With rev-vdW-DF2, we obtain for Ni(PF3)4 on Al/Ni-terminated NiAl(110) with 12.2 preadsorbed Al atoms/nm² (1.64 nm² cell) a maximum Ni–P bond distance in the adsorbate of 2.10 Å and a F-P bond length of the adsorbed species of 1.58 Å.